Calculated properties

Q: What does r2SCAN-D4//PBE0-D3(BJ) give for the gas-phase reaction Ti(CH3)Cl3 → Ti(CH3)Cl2 + Cl (remark: not checked against measurements)?
A: The ΔrH(298 K) is 437.3 kJ mol⁻¹.

Q: What does DFT-r2SCAN give for an ordered alloy with Y on 1 of 2 Al sites in AlN in P63mc (WZ, AlYN2 cell, P3m1, net charge 0, full Y (0001) planes, pure shear on the (10-10)[-12-10] slip system, other σij relaxed)?
A: The E_strain at shear strain γ = 1.4% is 0.5 meV per atom, the E_strain at shear strain γ = 3.5% is 2.9 meV per atom, the E_strain at shear strain γ = 7% is 11.2 meV per atom, the E_strain at shear strain γ = 10.5% is 24.0 meV per atom, the E_strain at shear strain γ = 12.2% is 31.5 meV per atom and the E_strain at shear strain γ = 14% is 39.6 meV per atom.

Task: estimate the HSE06 ΔSCF on r2SCAN+rVV10 geometries result for a surface Si atom (bonded to 3 N, and to N of the adsorbate; 1.4 Å below the adsorbate-free surface's top heavy atom) beside intact adsorbed Sn(NMe2)4 on amorphous Si3N4 with areal densities of 4.3 × 10¹⁴ NH2/cm² and 4.3 × 10¹⁴ NH/cm² (at a coverage of 0.86/nm²) (remark: its lab check passed, but had no case like this; one small patch, and a learned potential made the glass; the surface is metastable, as it has a lower form; partly dissociated, with a bond stretched by over 18%; a bond of the surface opens).
Answer: Si 2p3/2 core-level binding energy (CLBE, from the surface's pre-adsorption vacuum level, aligned to one measured peak) 106.20 eV and Si 2p3/2 BE shift from the substrate signal 0.93 eV

Task: estimate the transition-state theory with Eckart tunneling on ωB97M-V//ωB97X-D3(BJ) result for the gas-phase reaction Si(CH3)2(N(CH3)2)2 + Si(OH)(OSiH3)3 → Si(OH)(CH3)2(N(CH3)2) + Si(OSiH3)3(N(CH3)2) (second reactant: a molecular model of a lone silanol; surface modeled: silica) (remark: not checked against measurements).
Answer: log10(k∞/k_coll) at 100 °C -20.4, log10(k∞/k_coll) at 200 °C -18.2, log10(k∞/k_coll) at 300 °C -16.7 and log10(k∞/k_coll) at 400 °C -15.6

Q: What does ωB97M-V//ωB97X-D3(BJ) give for gaseous SbF4 (name: antimony tetrafluoride)?
A: The contribution of fluorine 2p atomic orbitals to the molecular orbital that loses an electron on vertical ionization is 44 %, the contribution of antimony 5s atomic orbitals to the molecular orbital that loses an electron on vertical ionization is 35 %, the contribution of antimony 5p atomic orbitals to the molecular orbital that loses an electron on vertical ionization is 17 % and the √⟨r²⟩ of the orbital emptied upon vertical ionization is 1.7 angstrom.

Q: What does DD-PBE0 give for H_i in a-In-Ga-Zn-O (In:Ga:Zn = 4:2:3) (site-averaged, EF at the CBM, relative to ½H2) (remark: a learned potential made the glass; not checked against measurements)?
A: The defect formation energy E^f[X^q] for q = +1 is -0.46 eV and the ΔEf for q = -1, considering only hydridic H for q = -1 is 0.84 eV.

Q: What does scalar-relativistic r2SCAN give for an isolated pair of neutral K and Mn atoms (lowest electronic state found, spin-unrestricted)?
A: The ⟨S²⟩ at 0.2 Å is 0.00, the ⟨S²⟩ at 0.25 Å is 0.00, the ⟨S²⟩ at 0.3 Å is 0.00, the ⟨S²⟩ at 0.35 Å is 0.00, the ⟨S²⟩ at 0.4 Å is 0.00 and the ⟨S²⟩ at 0.45 Å is 0.00.

Q: What does transition-state theory on RPBE give for a Cu monomer on a pseudomorphic Ir monolayer supported on Cu(111) (remark: not checked against measurements; probably depends on the cell's size; the added element's arrangement is assumed; the prefactor is assumed, and may be tenfold off; only a scale, as the barrier is under 3 kT)?
A: The jump rate per path along the easiest diffusion direction at 250 °C is 9.5e+11 s⁻¹ and the jump rate per path along the easiest diffusion direction at 400 °C is 2.1e+12 s⁻¹.

Task: estimate the ωB97M-V//ωB97X-D3(BJ) result for the gas-phase dissociative electron attachment e⁻ + PHMe → PH + CH3⁻ (remark: not checked against measurements).
Answer: thermochemical threshold Eth(0 K) 2.87 eV

Q: What does RPBE//rev-vdW-DF2 give for the PtSi(102) surface in Pnma (outer planes as cut: Si/Pt/Si2/Pt at depths of 0.0/0.1/0.4/0.7 Å, axes: 5.7 × 3.6 × 6.0 Å) (remark: not checked against measurements)?
A: The surface energy σ (at mid-range chemical potentials) is 1.28 J/m^2.

Task: estimate the r2SCAN + Boltzmann transport with a constant mean free path result for Rh2Ge in Pnma (after r2SCAN structural relaxation, unit cell with b < a < c) (remark: this method missed its lab check; the bands' parts of the mean Hall coefficient nearly cancel, so unequal scattering could change even its sign).
Answer: Hall carrier concentration nH at 295 K (from the magnitude of the mean RH) 5.13 ×10²² cm⁻³ and 295 K Hall mobility per nm of MFP 0.837 cm2/V·s

Q: What does r2SCAN+rVV10 give for the etch step (*O)Si(OH)3 + H2O(g) → *OH + Si(OH)4(g) (H2O breaking the last Si-O back bond, with a neighbouring group of the surface as the proton's relay; once the site has reacted with 2 H2O) on α-cristobalite SiO2(101) with 4.9 single silanols per nm² (1.63 nm² cell)?
A: The slab valence band maximum (VBM) including surface states, relative to vacuum, before reaction is -8.26 eV, the lowest unoccupied level of the slab relative to the vacuum level before reaction is -1.62 eV and the change in outward dipole moment per cell from the initial surface to the transition state is 0.08 e Å.

Q: What does B2GP-PLYP-D3(BJ)//ωB97X-D3(BJ) give for non-resonant production of the Cr⁺/H⁻ ion pair by electron impact on gaseous CrH (remark: not checked against measurements)?
A: The thermochemical threshold Eth(0 K) is 8.38 eV.

Q: What does ωB97X-D3(BJ) give for the transition state of the gas-phase protolysis CoCp2 + HI → CoCpI + CpH (quartet path)?
A: The breaking cobalt–carbon bond distance is 2.18 angstrom, the Mayer bond order for the Co-C bond being cleaved is 1.25, the breaking hydrogen–iodine bond distance is 1.66 angstrom, the Mayer bond order for the H-I bond being cleaved is 0.81, the d(Co–I) of the forming bond is 3.19 angstrom and the Mayer bond index for the forming Co-I bond is 0.22.

Task: estimate the CCSD(T)//ωB97X-D3(BJ) result for the gas-phase dissociation Hf(OEt)2 → Hf(OEt) + OEt (remark: not checked against measurements; a structure keeps a stray imaginary mode).
Answer: D_0 5.28 eV

Q: What does DFT-HSE06 give for a vacancy of Se in free-standing monolayer PdSe2 (pentagonal) (remark: such values missed their lab check)?
A: The (1+/0) donor level above the valence band is -0.09 eV, the (1+/0) donor level below the conduction band is 2.30 eV, the (+1/0) transition level referenced to vacuum is -6.06 eV, the (0/1-) acceptor level above the valence band is 1.88 eV, the (0/1-) acceptor level below the conduction band is 0.34 eV and the (0/-1) transition level referenced to vacuum is -4.10 eV.